Compound; Symmetry; Case; Functional; Remark; Specific surface energy [J/m^2]; measured
zinc-blende aluminium nitride; -; (110) face, 9.3-Å-thick slab; r2SCAN; -; 2.52; -
NbSiAs; P4/nmm, No. 129; (100) face, 13.9-Å-thick slab; r2SCAN; doubtful: it includes the strain energy of another functional's geometry; 1.96; -
Nb (columbium); -; (110) face, 7.0-Å-thick slab; PBEsol; doubtful: it includes the strain energy of another functional's geometry; 2.48; Nb (Im-3m): mean surface energy 2.21 J/m² (at melting point, in vacuum, zero creep)
zinc-blende scandium(III) nitride; F-43m, No. 216; (110) face, 5.1-Å-thick slab; r2SCAN+rVV10; -; 1.90; -
hcp copper; -; (0001) face, 12.3-Å-thick slab; optB88-vdW; -; 1.44; Cu (Fm-3m): mean surface energy 1.72 J/m² (polycrystal)
CrB-type vanadium monoboride; -; (001) face, 5.9-Å-thick slab; PBEsol; doubtful: it includes the strain energy of another functional's geometry; 4.23; -
NiAl (nickel monoaluminide); R-3m, No. 166; (11-20) face, 8.1-Å-thick slab; PET-OMat-S (machine-learned potential); -; 1.62; -
In2AlN3; Cmc21, No. 36; (100) face, 5.1-Å-thick slab; PBEsol; -; 1.69; -
Ni2GeSi; Pmc21, No. 26; (010) face, 11.3-Å-thick slab; PBEsol; -; 2.25; -
C54 titanium disilicide; -; (110) face, 8.2-Å-thick slab; CHGNet 0.3.0 (machine-learned potential); -; 1.29; -
Ga5P3As2; I-4m2, No. 119; (100) face, 5.9-Å-thick slab; r2SCAN; doubtful: it includes the strain energy of another functional's geometry; 0.88; -
α-quartz silicon(IV) oxide; -; (0001) face, 9.1-Å-thick slab; LDA; doubtful: it includes the strain energy of another functional's geometry; 2.48; SiO2 (quartz, P3121): mean surface energy 0.78 J/m² (powder)